r2SCAN+rVV10//rev-vdW-DF2 gives the reaction chain-C6* → CCCCC* + C* on Ru(10-15) (chain-C6: a chain of bare carbon atoms) (remark: not checked against measurements) an energy change of the surface reaction, each species adsorbed on its own of -0.05 eV.